Computed values

DFT (r2SCAN) predicts that N_O near the a-HfO2/a-In2O3 interface (5.5 Å into the a-In2O3 from interface 1) (remark: one site in one model; one charge is only metastable; the glass itself may hold the carrier; includes a wider rearrangement of the stack; an unsure charge correction; the same calculation in HSE06 missed its lab check) has a +7/+6 trap level above the valence band edge of amorphous In2O3 of 1.17 eV.

DFT (r2SCAN) predicts that Y/F co-substituted polar orthorhombic Hf0.5Zr0.5O2, Y at 12.5% of the cation sublattice and F at 6.25% of the anion sublattice (cell and ions relaxed to zero stress, single Hf14Zr14Y4O60F4 SQS cell, single-domain state, 1 along the long axis, 3 along P measured from the fluorite phase) (remark: not checked against measurements) has a second-order elastic constant C11 of 337 GPa, a second-order elastic constant C22 of 375 GPa, a second-order elastic constant C33 of 373 GPa, a second-order elastic constant C23 of 127 GPa, a second-order elastic constant C13 of 102 GPa and a second-order elastic constant C12 of 133 GPa.

HSE06 (partly with r2SCAN force constants) + T-matrix and Boltzmann transport predicts that the Zn_{i} defect in 4H-SiC (polytype 4H, charge state 0, defect conc. 1E20/cm³) (remark: the same calculation in r2SCAN missed its lab check; from a small supercell, whose images affect the defect strongly) has an in-plane (⊥ c) lattice thermal conductivity at room temperature of 169 W/(m·K) and a κL ∥ c at room temperature of 148 W/(m·K).

DFT (PBEsol) gives the band of the antisymmetric C-H stretch of CH3 bonded to C (the lower in wavenumber of 2 such; 4 modes per cell) at the reacting site after the step Si-H* + Ir(acac)3 → Si-Ir(acac)2* + Hacac on Si(100)-(2×1), with one H on each dimer atom (1.2 nm² cell) (remark: not checked against measurements; the product may have lower forms) an IR intensity per cell with the field normal to the surface of 4.9 km/mol.